Calculated properties

Calculations on CdZn4Se4Te (Imm2) (at 2 GPa) with PBEsol yield a frequency of the lowest Γ-point optical mode (negative values denote imaginary frequencies) of 31.21 cm^-1.

With HSE06, we obtain for CuSO4 (copper sulfate) (I-4) (remark: doubtful: the cells may be in different spin or electronic states, so their differences needn't come from the stated change) a frequency of the lowest Γ-point optical mode (negative values denote imaginary frequencies) of 115.0 cm^-1.

With PET-MAD-S 1.6 (machine-learned potential), we obtain for In7N2P4As (R3m) (-0.75% uniaxial strain along [11-20]) a frequency of the lowest Γ-point optical mode (negative values denote imaginary frequencies) of 28.59 cm^-1.

With PBEsol, we obtain for VTiCN (I41md) a frequency of the lowest Γ-point optical mode (negative values denote imaginary frequencies) of 201.3 cm^-1.

With LDA, we obtain for ordered CuIn0.5Ga0.5O2 (P2/m) a frequency of the lowest Γ-point optical mode (negative values denote imaginary frequencies) of 38.72 cm^-1.

Calculations on ordered LiSn0.5Ge0.5S2 (I-42m) with PET-MAD-S 1.6 (machine-learned potential) yield a frequency of the lowest Γ-point optical mode (negative values denote imaginary frequencies) of -94.75 cm^-1.

Calculations on WS3 (Im-3) with PBEsol yield a frequency of the lowest Γ-point optical mode (negative values denote imaginary frequencies) of 100.0 cm^-1.

With PET-OMat-S (machine-learned potential), we obtain for ordered GeS0.4Se0.4Te0.2 (R3m) a frequency of the lowest Γ-point optical mode (negative values denote imaginary frequencies) of 37.06 cm^-1, a direction-averaged lattice contribution to the thermal conductivity at 300 K of 1.161 W/m-K, a lattice thermal conductivity perpendicular to the c axis at 300 K of 1.414 W/m-K, a phonon thermal conductivity along the c-axis at 300 K of 0.656 W/m-K and an isotropic average of the lattice thermal conductivity tensor at 300 K in the absence of isotopic disorder of 1.167 W/m-K.

With r²SCAN, we obtain for Sr2HfPtO6 (C2/m) (+3% biaxial strain in the (001) plane) a frequency of the lowest Γ-point optical mode (negative values denote imaginary frequencies) of 22.08 cm^-1, a mean clamped-ion dielectric constant of 5.175 and a long-wavelength index of refraction (isotropic average) of 2.275.

Calculations on ordered MoS0.5Se1.5 (P-3m1) with rVV10 yield a frequency of the lowest Γ-point optical mode (negative values denote imaginary frequencies) of -231.3 cm^-1.

With LDA, we obtain for ordered ScSe0.5Te0.5 (R-3m) a frequency of the lowest Γ-point optical mode (negative values denote imaginary frequencies) of 128.6 cm^-1.

Calculations on ordered Hf0.5Zr0.5TaSi (I4mm) with HSE06 yield a frequency of the lowest Γ-point optical mode (negative values denote imaginary frequencies) of 112.7 cm^-1.